Simulation summary

At the PET-OMat-S (machine-learned potential) level, LuPd2Ag in P4/mmm shows a volume of 17.6 Å³/atom.